Calculated properties

r2SCAN+rVV10 gives YCBr (space group C2/m) a cell volume per atom of 21.4 Å3/atom.